When anatase hafnia (I41/amd) (+1% isotropic strain within the (001) plane) is calculated with vdW-DF, the lowest optical phonon at the zone centre (negative if imaginary) is 108.5 cm⁻¹.